Calculated properties

crystal & space group & system & functional & DOS within ~0.4 eV of E$_F$ [states/eV per atom] \\
\hline
Nb$_6$C$_2$ON$_3$ & #8 & ε$_{biax}$ = +2.4% in the (001) plane & MS-PBEl & 0.155 \\